DFT results

Crystal & Space group & Case & Method & Remark & Result \\
\hline
P1 Pd5 Zn1 & P4/mmm, No. 123 & after r2SCAN structural relaxation & PBEsol & - & ρλ along the a axis at constant λ 16.7 ×10⁻¹⁶ Ω m²; resistivity–mean free path product for transport along c, constant-λ approximation 11.9 ×10⁻¹⁶ Ω m²; resistivity times electron mean free path (same λ for all states, from the directional mean of the conductivity) 14.7 ×10⁻¹⁶ Ω m² \\
Al2NiSc & Cmcm & - & r2SCAN & not checked against measurements & ρλ along the a axis at constant λ 11.7 ×10⁻¹⁶ Ω m²; product of bulk resistivity and electron mean free path for current along b, with constant mean free path 16.3 ×10⁻¹⁶ Ω m²; resistivity–mean free path product for transport along c, constant-λ approximation 24.2 ×10⁻¹⁶ Ω m²; product of bulk resistivity and electron mean free path, averaged over current directions, with constant mean free path 15.9 ×10⁻¹⁶ Ω m² \\
Au1 Ge1 Sc1 & P6$_3$mc, No. 186 & after r2SCAN structural relaxation & PBEsol & - & ρλ along the a axis at constant λ 101 ×10⁻¹⁶ Ω m²; resistivity–mean free path product for transport along c, constant-λ approximation 98.0 ×10⁻¹⁶ Ω m²; resistivity times electron mean free path (same λ for all states, from the directional mean of the conductivity) 99.7 ×10⁻¹⁶ Ω m² \\
Ca5Au3 & I4/mcm & r2SCAN structure & PBEsol & - & ρλ along the a axis at constant λ 22.6 ×10⁻¹⁶ Ω m²; resistivity–mean free path product for transport along c, constant-λ approximation 27.1 ×10⁻¹⁶ Ω m²; resistivity times electron mean free path (same λ for all states, from the directional mean of the conductivity) 24.0 ×10⁻¹⁶ Ω m² \\
Hf2S & P63/mmc & r2SCAN structure & LAK & - & ρλ along the a axis at constant λ 24.3 ×10⁻¹⁶ Ω m²; resistivity–mean free path product for transport along c, constant-λ approximation 27.2 ×10⁻¹⁶ Ω m²; resistivity times electron mean free path (same λ for all states, from the directional mean of the conductivity) 25.2 ×10⁻¹⁶ Ω m² \\
ScRuP & P-62m & r2SCAN structure & r2SCAN + spin-orbit coupling & - & ρλ along the a axis at constant λ 94.9 ×10⁻¹⁶ Ω m²; resistivity–mean free path product for transport along c, constant-λ approximation 6.48 ×10⁻¹⁶ Ω m²; resistivity times electron mean free path (same λ for all states, from the directional mean of the conductivity) 17.1 ×10⁻¹⁶ Ω m² \\
TaNi2 & I4/mmm & r2SCAN structure & r2SCAN & the lattice has imaginary phonons at 295 K in one or more functionals & ρλ along the a axis at constant λ 12.4 ×10⁻¹⁶ Ω m²; resistivity–mean free path product for transport along c, constant-λ approximation 16.3 ×10⁻¹⁶ Ω m²; resistivity times electron mean free path (same λ for all states, from the directional mean of the conductivity) 13.4 ×10⁻¹⁶ Ω m² \\
Cu4 Rb1 Se3 & P4/mmm, No. 123 & after r2SCAN structural relaxation & r2SCAN & - & ρλ along the a axis at constant λ 24.2 ×10⁻¹⁶ Ω m²; resistivity–mean free path product for transport along c, constant-λ approximation 132 ×10⁻¹⁶ Ω m²; resistivity times electron mean free path (same λ for all states, from the directional mean of the conductivity) 33.3 ×10⁻¹⁶ Ω m² \\
B2 IrAl & Pm-3m & - & r2SCAN & not checked against measurements & product of bulk resistivity and electron mean free path, ρ₀λ, for constant mean free path 24.0 ×10⁻¹⁶ Ω m² \\
Br5 C2 La4 & Immm, No. 71 & relaxed using the r2SCAN functional, a the shortest axis and c the longest & LAK & without dispersion, so weakly bound layers or chains may lie too far apart & ρλ along the a axis at constant λ 26.9 ×10⁻¹⁶ Ω m²; product of bulk resistivity and electron mean free path for current along b, with constant mean free path 275 ×10⁻¹⁶ Ω m²; resistivity–mean free path product for transport along c, constant-λ approximation 2810 ×10⁻¹⁶ Ω m²; resistivity times electron mean free path (same λ for all states, from the directional mean of the conductivity) 72.8 ×10⁻¹⁶ Ω m² \\
weberite-type Ag$_2$Te$_2$O$_7$ & - & structure optimized with r2SCAN, axes chosen so that b > c > a & r2SCAN & its Fermi surface is small, so slight doping could change this greatly; it has a gap, or nearly one, in some functional, so may be no metal & ρλ along the a axis at constant λ 289 ×10⁻¹⁶ Ω m²; product of bulk resistivity and electron mean free path for current along b, with constant mean free path 209 ×10⁻¹⁶ Ω m²; resistivity–mean free path product for transport along c, constant-λ approximation 419 ×10⁻¹⁶ Ω m²; resistivity times electron mean free path (same λ for all states, from the directional mean of the conductivity) 282 ×10⁻¹⁶ Ω m² \\
C1 In1 Ti2 & P6$_3$/mmc, No. 194 & - & r2SCAN + spin-orbit coupling & not checked against measurements & ρλ along the a axis at constant λ 14.5 ×10⁻¹⁶ Ω m²; resistivity–mean free path product for transport along c, constant-λ approximation 78.5 ×10⁻¹⁶ Ω m²; product of bulk resistivity and electron mean free path, averaged over current directions, with constant mean free path 19.9 ×10⁻¹⁶ Ω m² \\
Ni12 P7 Y2 & P$\bar{6}$, No. 174 & after r2SCAN structural relaxation & PBEsol & - & ρλ along the a axis at constant λ 60.2 ×10⁻¹⁶ Ω m²; resistivity–mean free path product for transport along c, constant-λ approximation 14.1 ×10⁻¹⁶ Ω m²; resistivity times electron mean free path (same λ for all states, from the directional mean of the conductivity) 28.8 ×10⁻¹⁶ Ω m² \\
orthorhombic OsB2 & Pmmn & r2SCAN structure, axes a < c < b & HSE06 & - & ρλ along the a axis at constant λ 24.0 ×10⁻¹⁶ Ω m²; product of bulk resistivity and electron mean free path for current along b, with constant mean free path 12.8 ×10⁻¹⁶ Ω m²; resistivity–mean free path product for transport along c, constant-λ approximation 20.0 ×10⁻¹⁶ Ω m²; resistivity times electron mean free path (same λ for all states, from the directional mean of the conductivity) 17.6 ×10⁻¹⁶ Ω m² \\
AuIn2 & Fm-3m & r2SCAN structure & r2SCAN + spin-orbit coupling & - & product of bulk resistivity and electron mean free path, ρ₀λ, for constant mean free path 11.5 ×10⁻¹⁶ Ω m² \\
La1 Pd1 & Cmcm, No. 63 & structure optimized with r2SCAN, axes chosen so that b > c > a & r2SCAN & - & ρλ along the a axis at constant λ 13.0 ×10⁻¹⁶ Ω m²; product of bulk resistivity and electron mean free path for current along b, with constant mean free path 16.7 ×10⁻¹⁶ Ω m²; resistivity–mean free path product for transport along c, constant-λ approximation 9.27 ×10⁻¹⁶ Ω m²; resistivity times electron mean free path (same λ for all states, from the directional mean of the conductivity) 12.3 ×10⁻¹⁶ Ω m² \\
In & I4/mmm & r2SCAN structure & LAK & - & ρλ along the a axis at constant λ 7.53 ×10⁻¹⁶ Ω m²; resistivity–mean free path product for transport along c, constant-λ approximation 6.87 ×10⁻¹⁶ Ω m²; resistivity times electron mean free path (same λ for all states, from the directional mean of the conductivity) 7.29 ×10⁻¹⁶ Ω m² \\
CaBe2Ge2-type LaIr$_2$Si$_2$ & - & after r2SCAN structural relaxation & HSE06 & - & ρλ along the a axis at constant λ 11.7 ×10⁻¹⁶ Ω m²; resistivity–mean free path product for transport along c, constant-λ approximation 38.5 ×10⁻¹⁶ Ω m²; resistivity times electron mean free path (same λ for all states, from the directional mean of the conductivity) 15.2 ×10⁻¹⁶ Ω m² \\
Au2 Sr1 & Imma, No. 74 & relaxed using the r2SCAN functional, a the shortest axis and c the longest & PBEsol & - & ρλ along the a axis at constant λ 15.8 ×10⁻¹⁶ Ω m²; product of bulk resistivity and electron mean free path for current along b, with constant mean free path 26.5 ×10⁻¹⁶ Ω m²; resistivity–mean free path product for transport along c, constant-λ approximation 17.6 ×10⁻¹⁶ Ω m²; resistivity times electron mean free path (same λ for all states, from the directional mean of the conductivity) 19.0 ×10⁻¹⁶ Ω m² \\
FeB-type YPt & - & relaxed using the r2SCAN functional, b the shortest axis and a the longest & r2SCAN & - & ρλ along the a axis at constant λ 14.7 ×10⁻¹⁶ Ω m²; product of bulk resistivity and electron mean free path for current along b, with constant mean free path 13.3 ×10⁻¹⁶ Ω m²; resistivity–mean free path product for transport along c, constant-λ approximation 24.4 ×10⁻¹⁶ Ω m²; resistivity times electron mean free path (same λ for all states, from the directional mean of the conductivity) 16.3 ×10⁻¹⁶ Ω m² \\
Sc5Si3 & P63/mcm & r2SCAN structure & PBEsol & - & ρλ along the a axis at constant λ 29.5 ×10⁻¹⁶ Ω m²; resistivity–mean free path product for transport along c, constant-λ approximation 30.3 ×10⁻¹⁶ Ω m²; resistivity times electron mean free path (same λ for all states, from the directional mean of the conductivity) 29.8 ×10⁻¹⁶ Ω m² \\
β-LiPb & Pm$\bar{3}$m, No. 221 & - & LAK & not checked against measurements; the lattice has imaginary phonons at 295 K in one or more functionals & product of bulk resistivity and electron mean free path, ρ₀λ, for constant mean free path 8.37 ×10⁻¹⁶ Ω m² \\
EuGe2-type strontium digermanide & - & after r2SCAN structural relaxation & r2SCAN + spin-orbit coupling & - & ρλ along the a axis at constant λ 85.5 ×10⁻¹⁶ Ω m²; resistivity–mean free path product for transport along c, constant-λ approximation 246 ×10⁻¹⁶ Ω m²; resistivity times electron mean free path (same λ for all states, from the directional mean of the conductivity) 109 ×10⁻¹⁶ Ω m² \\
Li1 Pt2 & Fd$\bar{3}$m, No. 227 & after r2SCAN structural relaxation & PBEsol & - & product of bulk resistivity and electron mean free path, ρ₀λ, for constant mean free path 12.7 ×10⁻¹⁶ Ω m² \\
η-phase (Nb$_3$Ni$_2$Si) & - & after r2SCAN structural relaxation & r2SCAN + spin-orbit coupling & - & product of bulk resistivity and electron mean free path, ρ₀λ, for constant mean free path 29.1 ×10⁻¹⁶ Ω m² \\
LaRu4B4 & P42/n & r2SCAN structure & LAK & - & ρλ along the a axis at constant λ 21.5 ×10⁻¹⁶ Ω m²; resistivity–mean free path product for transport along c, constant-λ approximation 14.2 ×10⁻¹⁶ Ω m²; resistivity times electron mean free path (same λ for all states, from the directional mean of the conductivity) 18.3 ×10⁻¹⁶ Ω m² \\
Ba1 Pd2 Sb2 & P4/nmm, No. 129 & after r2SCAN structural relaxation & HSE06 & - & ρλ along the a axis at constant λ 12.5 ×10⁻¹⁶ Ω m²; resistivity–mean free path product for transport along c, constant-λ approximation 76.5 ×10⁻¹⁶ Ω m²; resistivity times electron mean free path (same λ for all states, from the directional mean of the conductivity) 17.4 ×10⁻¹⁶ Ω m² \\
Al1 Au1 Y1 & Pnma, No. 62 & relaxed using the r2SCAN functional, b the shortest axis and c the longest & PBEsol & - & ρλ along the a axis at constant λ 26.1 ×10⁻¹⁶ Ω m²; product of bulk resistivity and electron mean free path for current along b, with constant mean free path 11.4 ×10⁻¹⁶ Ω m²; resistivity–mean free path product for transport along c, constant-λ approximation 25.8 ×10⁻¹⁶ Ω m²; resistivity times electron mean free path (same λ for all states, from the directional mean of the conductivity) 18.2 ×10⁻¹⁶ Ω m² \\
Ge2 Hf3 & P4/mbm, No. 127 & after r2SCAN structural relaxation & HSE06 & - & ρλ along the a axis at constant λ 18.6 ×10⁻¹⁶ Ω m²; resistivity–mean free path product for transport along c, constant-λ approximation 13.4 ×10⁻¹⁶ Ω m²; resistivity times electron mean free path (same λ for all states, from the directional mean of the conductivity) 16.5 ×10⁻¹⁶ Ω m² \\
SrPdIn & Pnma & r2SCAN structure, axes b < a < c & LAK & - & ρλ along the a axis at constant λ 25.5 ×10⁻¹⁶ Ω m²; product of bulk resistivity and electron mean free path for current along b, with constant mean free path 11.9 ×10⁻¹⁶ Ω m²; resistivity–mean free path product for transport along c, constant-λ approximation 35.4 ×10⁻¹⁶ Ω m²; resistivity times electron mean free path (same λ for all states, from the directional mean of the conductivity) 19.8 ×10⁻¹⁶ Ω m² \\
Ga5 Ni1 & I4/mcm, No. 140 & after r2SCAN structural relaxation & PBEsol & - & ρλ along the a axis at constant λ 25.2 ×10⁻¹⁶ Ω m²; resistivity–mean free path product for transport along c, constant-λ approximation 10.4 ×10⁻¹⁶ Ω m²; resistivity times electron mean free path (same λ for all states, from the directional mean of the conductivity) 17.1 ×10⁻¹⁶ Ω m² \\
Al3 Ca1 Pd2 & P6/mmm, No. 191 & after r2SCAN structural relaxation & r2SCAN & - & ρλ along the a axis at constant λ 21.4 ×10⁻¹⁶ Ω m²; resistivity–mean free path product for transport along c, constant-λ approximation 12.7 ×10⁻¹⁶ Ω m²; resistivity times electron mean free path (same λ for all states, from the directional mean of the conductivity) 17.5 ×10⁻¹⁶ Ω m² \\